When Fe2RaS3 (Amm2) is calculated with r2SCAN meta-GGA, the electrons per atom (filled shells, Fe 3d) is 6.5, the band centre from the valence band top (filled shells, Fe 3d) is -2.93 eV, the electrons per atom (filled shells, S 3p) is 5.0 and the band centre from the valence band top (filled shells, S 3p) is -3.18 eV.

When Bi2PbPo4 (R-3m) is calculated with HSE06 hybrid DFT, the calculated band gap is 0.25 eV.

We ran r2SCAN meta-GGA on In3Au2Sr2 (C2/m) and found that its absorption of a small sphere in water (400 to 700 nm) is 20 μm²/μm³ and its absorption of a small sphere in water (700 to 1350 nm) is 4.4 μm²/μm³.

When TaNi2TeSe2 (P21/m) is calculated with r2SCAN+rVV10, the permittivity at 633 nm (ε1) is 8.9 and the permittivity at 633 nm (ε2) is 11.